MnP-type PdGe in Pnma, (010) surface, 7.1 Å film by SevenNet-l3i5 (machine-learned potential) → surface formation energy 0.79 J m⁻²
ordered FeS0.5Se0.5 in P4mm, tetragonal by DFT (PBEsol) → calculated VBM–CBM gap 0.00 eV
tantalum mononitride in P6_3/mmc, hexagonal, (10-10)-oriented surface, d_slab = 5.1 Å by AM05 (remark: doubtful: it includes the strain energy of another functional's geometry) → surface formation energy 2.50 J m⁻²
delafossite AgInO2 in R-3m, (11-20) surface, 4.9 Å film by optB88-vdW (remark: doubtful: it includes the strain energy of another functional's geometry) → surface formation energy 1.16 J m⁻²
ordered Pb3Sn2Se0.5S1.5Te3 in C2, monoclinic by DFT (PBEsol) → average volume per atom 29.7 Å³/atom
bcc tantalum metal, (110)-oriented surface, d_slab = 18.8 Å by DFT (PBE) → average distance from each atom to its closest neighbor 2.833 Å, geometric slab thickness excluding atomic radii 16.24 Å, separation of the closest pair of atoms 2.794 Å
C1 Si3 in R3m, rhombohedral, (11-20)-oriented surface, d_slab = 6.8 Å by MACE-MPA-0 (machine-learned potential) → surface formation energy 0.99 J m⁻²
Ce1 La1 Ru4 in F-43m, cubic, yttrium-on-cerium substitution, 1 in every 4 substituted by PET-OMat-S (machine-learned potential) → substitution energy E_sub 0.06 eV